{"compound": "WHfSi", "space_group": "Pnma, #62", "system": "As_Si, 1 in 8", "method": "PBEsol", "density of states within about 0.4 eV of the Fermi level [states/eV per atom]": 0.436}
{"compound": "Ca3Ag3Ga", "space_group": "P-1", "system": "Cd substituting for Ga, 1 in 4", "method": "PBEsol", "density of states within about 0.4 eV of the Fermi level [states/eV per atom]": 0.572}
{"compound": "CuCo7", "space_group": "R-3m, #166", "system": "Fe_Co (site 4 of 4), 14.3% Fe", "method": "vdW-DF-cx", "density of states within about 0.4 eV of the Fermi level [states/eV per atom]": 1.107, "spin polarisation near the Fermi level [%]": -59.46, "net spin moment of the cell [μB]": 12.03, "largest spin moment on one atom [μB]": 2.343}
{"compound": "Hf2Ta2AlC3", "space_group": "P63/mmc", "system": "Ga substituting for Al, 25% Ga", "method": "HISS", "density of states within about 0.4 eV of the Fermi level [states/eV per atom]": 0.207}
{"compound": "Pd2NiPtLa4", "space_group": "Pmm2, #25", "method": "HSE06", "density of states within about 0.4 eV of the Fermi level [states/eV per atom]": 0.615, "shear modulus (Hill average) [GPa]": 20.14, "Young's modulus (Hill average) [GPa]": 55.02, "highest zone-centre vibration of the computed cell [cm⁻¹]": 127.8, "Poisson's ratio (Hill average)": 0.366, "longitudinal speed of sound in a polycrystal [km/s]": 3.355}
{"compound": "CrTa2", "space_group": "I4/mmm, #139", "system": "Sb_Cr, 1 in 9", "method": "PBEsol", "density of states within about 0.4 eV of the Fermi level [states/eV per atom]": 0.927}
{"compound": "Sn3GaPt12", "space_group": "P4/mmm, #123", "system": "Pd_Pt (site 2 of 5), 1 in 24", "method": "PBEsol", "density of states within about 0.4 eV of the Fermi level [states/eV per atom]": 0.387}
{"compound": "WNbS3Se", "space_group": "Pm, #6", "system": "neutral V_Nb, 36-atom cell", "method": "r2SCAN+D3(BJ)", "density of states within about 0.4 eV of the Fermi level [states/eV per atom]": 0.439}
{"compound": "Ag2Pd9Fe", "space_group": "P4/mmm, #123", "method": "mBEEF", "density of states within about 0.4 eV of the Fermi level [states/eV per atom]": 0.790, "spin polarisation near the Fermi level [%]": -29.88, "largest spin moment on one atom [μB]": 3.544}
{"compound": "MnCo2Zn", "space_group": "Fm-3m", "method": "HSE03", "density of states within about 0.4 eV of the Fermi level [states/eV per atom]": 0.380, "spin polarisation near the Fermi level [%]": -28.56, "largest spin moment on one atom [μB]": 3.530}
{"compound": "Al3CoSc2", "space_group": "P6_3/mmc, #194", "method": "MS-PBEl", "density of states within about 0.4 eV of the Fermi level [states/eV per atom]": 0.619}
{"compound": "MoN", "space_group": "P3m1, #156", "method": "HISS", "density of states within about 0.4 eV of the Fermi level [states/eV per atom]": 0.442}
{"compound": "Ag2Pd9Cr", "space_group": "P4/mmm, #123", "system": "Cd_Pd (site 1 of 4), 1 in 18", "method": "r2SCAN", "remark": "not the ground state", "density of states within about 0.4 eV of the Fermi level [states/eV per atom]": 0.919, "spin polarisation near the Fermi level [%]": 26.48, "largest spin moment on one atom [μB]": 3.452}
{"compound": "Ta4WC2N3", "space_group": "P3m1", "system": "neutral W vacancy, 40-atom cell", "method": "PBEsol", "density of states within about 0.4 eV of the Fermi level [states/eV per atom]": 0.387}
{"compound": "Sb3Se2", "space_group": "R-3m, #166", "method": "HSE06+D3(BJ)", "density of states within about 0.4 eV of the Fermi level [states/eV per atom]": 0.425}
{"compound": "Co4PtAl5", "space_group": "P4/mmm", "system": "neutral Co vacancy (site 2 of 2), 40-atom cell", "method": "PBEsol", "density of states within about 0.4 eV of the Fermi level [states/eV per atom]": 0.435}